## Cd2Hg2SeTe3 (Cm)
SCAN results
remark: doubtful: it includes the strain energy of another functional's geometry
ΔEf: -0.33 eV atom⁻¹